{"compound": "Ruddlesden–Popper NaSmTiO4", "space_group": "P4/nmm, tetragonal", "method": "r2SCAN", "formation energy from the elements [eV/atom]": -3.25}
{"compound": "cubic CsMnF3", "space_group": "Pm-3m", "method": "r²SCAN+U", "formation energy from the elements [eV/atom]": -3.02}
{"compound": "Hf2OsIr", "space_group": "Fm-3m", "method": "r²SCAN+rVV10", "formation energy from the elements [eV/atom]": -0.82}
{"compound": "rhombohedral Th2Fe7", "space_group": "R-3m", "method": "r2SCAN", "formation energy from the elements [eV/atom]": 0.04}
{"compound": "rock-salt LaTe", "space_group": "Fm-3m, cubic", "method": "LDA", "formation energy from the elements [eV/atom]": -1.62, "expt.": "formation enthalpy = -279.2 kJ/mol (298 K, Knudsen effusion mass spectrometry)"}
{"compound": "Mg2OSe", "space_group": "P4/nmm, tetragonal", "method": "r²SCAN+rVV10", "formation energy from the elements [eV/atom]": -2.17}
{"compound": "GdFeO3-type LaTiO3", "method": "r2SCAN", "formation energy from the elements [eV/atom]": -3.52}
{"compound": "erbium iron germanide ErFe3Ge2", "space_group": "P63/mmc, hexagonal", "method": "r2SCAN", "formation energy from the elements [eV/atom]": -0.37}